Simulation summary

When Pb₇In₁₆SnO₄₀ (space group #42) is calculated with DFT-HSE06, the computed E_gap with SO coupling is 1.69 eV.
When La₇YNb₂₄O₇₂ (space group #8) is calculated with DFT-HSE06, the computed E_gap with SO coupling is 3.30 eV.
We ran r2SCANh on Sn₇GeO₈(SO₄)₈ (space group #2) and found that its computed E_gap with SO coupling is 4.82 eV, its theoretical density is 4.17 g/cm3 and its energy above the convex hull of competing phases is 30 meV atom⁻¹.
We ran r2SCANh on MgSn7Nb8O28 (space group C2) and found that its computed E_gap with SO coupling is 2.95 eV, its theoretical density is 5.42 g/cm3 and its energy above the convex hull of competing phases is 127 meV atom⁻¹.
We ran r2SCANh on TiTe₇Se₈O₃₂ (space group #1) and found that its computed E_gap with SO coupling is 3.89 eV, its theoretical density is 4.58 g/cm3 and its energy above the convex hull of competing phases is 16 meV atom⁻¹.
We ran DFT-HSE06 on Ba₆WMo₃O₁₈ (space group #146) and found that its computed E_gap with SO coupling is 4.44 eV, its theoretical density is 6.32 g/cm3 and its energy above the convex hull of competing phases is 27 meV atom⁻¹.
When PbZn15Ta8N24 (space group P1) is calculated with r2SCANh, the computed E_gap with SO coupling is 2.27 eV, the theoretical density is 7.97 g/cm3 and the energy above the convex hull of competing phases is 53 meV atom⁻¹.
We ran DFT-HSE06 on Sr4Zr3TiO12 (space group P-1) and found that its computed E_gap with SO coupling is 4.26 eV, its theoretical density is 5.39 g/cm3 and its energy above the convex hull of competing phases is 14 meV atom⁻¹.